DFT results

We ran hybrid DFT (HSE06) on V2WSi6 (space group C222) and found that its density of states within about 0.4 eV of the Fermi level is 0.270 states/eV per atom.